compound & case & functional & remark & result \\
\hline
gaseous GeH2I & name: iodogermyl radical & G0W0@ωB97X-D3(BJ)//ωB97X-D3(BJ) & not checked against measurements & vertical ionization energy from occupied level 7 (counted from the HOMO, degenerate levels as one) 13.2 eV; vertical ionization energy from occupied level 8 (counted from the HOMO, degenerate levels as one) 17.4 eV; vertical ionization energy from occupied level 9 (counted from the HOMO, degenerate levels as one) 18.1 eV; vertical ionization energy from occupied level 10 (counted from the HOMO, degenerate levels as one) 21.5 eV \\
gaseous ScCl3(PMe3) & name: trichloro(trimethylphosphine)scandium & G0W0@ωB97X-D3(BJ)//ωB97X-D3(BJ) & not checked against measurements & vertical ionization energy from occupied level 7 (counted from the HOMO, degenerate levels as one) 14.7 eV; vertical ionization energy from occupied level 8 (counted from the HOMO, degenerate levels as one) 15.2 eV; vertical ionization energy from occupied level 9 (counted from the HOMO, degenerate levels as one) 15.9 eV; vertical ionization energy from occupied level 10 (counted from the HOMO, degenerate levels as one) 16.2 eV; vertical ionization energy from occupied level 11 (counted from the HOMO, degenerate levels as one) 18.8 eV; vertical ionization energy from occupied level 12 (counted from the HOMO, degenerate levels as one) 23.5 eV \\
gaseous GeF4(PH3) & name: tetrafluoro(phosphine)germanium & G0W0@ωB97X-D3(BJ)//ωB97X-D3(BJ) & - & vertical ionization energy from occupied level 7 (counted from the HOMO, degenerate levels as one) 17.1 eV; vertical ionization energy from occupied level 8 (counted from the HOMO, degenerate levels as one) 17.2 eV \\
gaseous RuF(CO)2 & name: dicarbonylfluororuthenium & G0W0@ωB97X-D3(BJ)//ωB97X-D3(BJ) & not checked against measurements & vertical ionization energy from occupied level 7 (counted from the HOMO, degenerate levels as one) 14.0 eV; vertical ionization energy from occupied level 8 (counted from the HOMO, degenerate levels as one) 16.0 eV; vertical ionization energy from occupied level 9 (counted from the HOMO, degenerate levels as one) 16.4 eV; vertical ionization energy from occupied level 10 (counted from the HOMO, degenerate levels as one) 16.7 eV; vertical ionization energy from occupied level 11 (counted from the HOMO, degenerate levels as one) 17.1 eV; vertical ionization energy from occupied level 12 (counted from the HOMO, degenerate levels as one) 19.6 eV \\
gaseous Ru(OH)4 & name: tetrahydroxoruthenium & G0W0@ωB97X-D3(BJ)//ωB97X-D3(BJ) & not checked against measurements & vertical ionization energy from occupied level 7 (counted from the HOMO, degenerate levels as one) 14.5 eV; vertical ionization energy from occupied level 8 (counted from the HOMO, degenerate levels as one) 15.8 eV; vertical ionization energy from occupied level 9 (counted from the HOMO, degenerate levels as one) 17.2 eV; vertical ionization energy from occupied level 10 (counted from the HOMO, degenerate levels as one) 17.6 eV; vertical ionization energy from occupied level 11 (counted from the HOMO, degenerate levels as one) 29.8 eV; vertical ionization energy from occupied level 12 (counted from the HOMO, degenerate levels as one) 30.8 eV \\
gaseous MoCl3(NH2) & name: amidotrichloromolybdenum & G0W0@ωB97X-D3(BJ)//ωB97X-D3(BJ) & not checked against measurements & vertical ionization energy from occupied level 7 (counted from the HOMO, degenerate levels as one) 12.3 eV; vertical ionization energy from occupied level 8 (counted from the HOMO, degenerate levels as one) 12.4 eV; vertical ionization energy from occupied level 9 (counted from the HOMO, degenerate levels as one) 12.6 eV; vertical ionization energy from occupied level 10 (counted from the HOMO, degenerate levels as one) 13.0 eV; vertical ionization energy from occupied level 11 (counted from the HOMO, degenerate levels as one) 13.4 eV; vertical ionization energy from occupied level 12 (counted from the HOMO, degenerate levels as one) 13.5 eV \\
gaseous GaMe(OSiH3) & name: methyl(siloxo)gallium & G0W0@ωB97X-D3(BJ)//ωB97X-D3(BJ) & not checked against measurements & vertical ionization energy from occupied level 7 (counted from the HOMO, degenerate levels as one) 14.5 eV; vertical ionization energy from occupied level 8 (counted from the HOMO, degenerate levels as one) 15.0 eV; vertical ionization energy from occupied level 9 (counted from the HOMO, degenerate levels as one) 17.8 eV; vertical ionization energy from occupied level 10 (counted from the HOMO, degenerate levels as one) 22.5 eV; vertical ionization energy from occupied level 11 (counted from the HOMO, degenerate levels as one) 26.3 eV; vertical ionization energy from occupied level 12 (counted from the HOMO, degenerate levels as one) 29.6 eV \\
gaseous TaCl(OH) & name: chloro(hydroxo)tantalum & G0W0@ωB97X-D3(BJ)//ωB97X-D3(BJ) & not checked against measurements; a ground state's spin is unsure & vertical ionization energy from occupied level 7 (counted from the HOMO, degenerate levels as one) 24.2 eV; vertical ionization energy from occupied level 8 (counted from the HOMO, degenerate levels as one) 30.9 eV \\
gaseous WCl5(NMe3) & name: pentachloro(trimethylamine)tungsten & G0W0@ωB97X-D3(BJ)//ωB97X-D3(BJ) & not checked against measurements & vertical ionization energy from occupied level 7 (counted from the HOMO, degenerate levels as one) 12.2 eV; vertical ionization energy from occupied level 8 (counted from the HOMO, degenerate levels as one) 12.5 eV; vertical ionization energy from occupied level 9 (counted from the HOMO, degenerate levels as one) 12.8 eV; vertical ionization energy from occupied level 10 (counted from the HOMO, degenerate levels as one) 12.8 eV; vertical ionization energy from occupied level 11 (counted from the HOMO, degenerate levels as one) 13.1 eV; vertical ionization energy from occupied level 12 (counted from the HOMO, degenerate levels as one) 13.5 eV \\
gaseous GeFBr2 & name: dibromofluorogermyl radical & G0W0@ωB97X-D3(BJ)//ωB97X-D3(BJ) & not checked against measurements & vertical ionization energy from occupied level 7 (counted from the HOMO, degenerate levels as one) 13.2 eV; vertical ionization energy from occupied level 8 (counted from the HOMO, degenerate levels as one) 15.0 eV; vertical ionization energy from occupied level 9 (counted from the HOMO, degenerate levels as one) 15.4 eV; vertical ionization energy from occupied level 10 (counted from the HOMO, degenerate levels as one) 15.5 eV; vertical ionization energy from occupied level 11 (counted from the HOMO, degenerate levels as one) 18.2 eV; vertical ionization energy from occupied level 12 (counted from the HOMO, degenerate levels as one) 18.6 eV \\
gaseous RuO2(OH) & name: hydroxodioxoruthenium & G0W0@ωB97X-D3(BJ)//ωB97X-D3(BJ) & not checked against measurements & vertical ionization energy from occupied level 7 (counted from the HOMO, degenerate levels as one) 13.6 eV; vertical ionization energy from occupied level 8 (counted from the HOMO, degenerate levels as one) 13.8 eV; vertical ionization energy from occupied level 9 (counted from the HOMO, degenerate levels as one) 14.9 eV; vertical ionization energy from occupied level 10 (counted from the HOMO, degenerate levels as one) 15.1 eV; vertical ionization energy from occupied level 11 (counted from the HOMO, degenerate levels as one) 15.4 eV; vertical ionization energy from occupied level 12 (counted from the HOMO, degenerate levels as one) 16.0 eV \\
gaseous Ni(CO)2(PH3) & name: dicarbonyl(phosphine)nickel & G0W0@ωB97X-D3(BJ)//ωB97X-D3(BJ) & not checked against measurements & vertical ionization energy from occupied level 7 (counted from the HOMO, degenerate levels as one) 14.4 eV; vertical ionization energy from occupied level 8 (counted from the HOMO, degenerate levels as one) 14.4 eV; vertical ionization energy from occupied level 9 (counted from the HOMO, degenerate levels as one) 15.5 eV; vertical ionization energy from occupied level 10 (counted from the HOMO, degenerate levels as one) 18.6 eV; vertical ionization energy from occupied level 11 (counted from the HOMO, degenerate levels as one) 21.6 eV; vertical ionization energy from occupied level 12 (counted from the HOMO, degenerate levels as one) 34.5 eV \\
gaseous SeH(NEtMe) & name: (ethylmethylamido)hydridoselenium & G0W0@ωB97X-D3(BJ)//ωB97X-D3(BJ) & - & vertical ionization energy from occupied level 7 (counted from the HOMO, degenerate levels as one) 13.8 eV; vertical ionization energy from occupied level 8 (counted from the HOMO, degenerate levels as one) 14.8 eV; vertical ionization energy from occupied level 9 (counted from the HOMO, degenerate levels as one) 15.5 eV; vertical ionization energy from occupied level 10 (counted from the HOMO, degenerate levels as one) 15.9 eV; vertical ionization energy from occupied level 11 (counted from the HOMO, degenerate levels as one) 16.2 eV; vertical ionization energy from occupied level 12 (counted from the HOMO, degenerate levels as one) 19.3 eV \\
gaseous CrO2HEt & name: ethylhydridodioxochromium & G0W0@ωB97X-D3(BJ)//ωB97X-D3(BJ) & not checked against measurements & vertical ionization energy from occupied level 7 (counted from the HOMO, degenerate levels as one) 13.8 eV; vertical ionization energy from occupied level 8 (counted from the HOMO, degenerate levels as one) 14.1 eV; vertical ionization energy from occupied level 9 (counted from the HOMO, degenerate levels as one) 14.2 eV; vertical ionization energy from occupied level 10 (counted from the HOMO, degenerate levels as one) 15.3 eV; vertical ionization energy from occupied level 11 (counted from the HOMO, degenerate levels as one) 16.5 eV; vertical ionization energy from occupied level 12 (counted from the HOMO, degenerate levels as one) 17.2 eV \\
gaseous Mn(CO) & name: carbonylmanganese & G0W0@ωB97X-D3(BJ)//ωB97X-D3(BJ) & not checked against measurements & vertical ionization energy from occupied level 7 (counted from the HOMO, degenerate levels as one) 35.7 eV \\
gaseous SiCl2Br2 & name: dibromodichlorosilane & G0W0@ωB97X-D3(BJ)//ωB97X-D3(BJ) & - & vertical ionization energy from occupied level 7 (counted from the HOMO, degenerate levels as one) 14.8 eV; vertical ionization energy from occupied level 8 (counted from the HOMO, degenerate levels as one) 15.1 eV; vertical ionization energy from occupied level 9 (counted from the HOMO, degenerate levels as one) 17.9 eV \\